Computed values

Within DFT (r2SCAN), Ca2N2F (C2/c, no. 15) ((001) in-plane biaxial strain of -1%) (remark: without LO-TO splitting) is found to have a top optical phonon of 1259 cm⁻¹.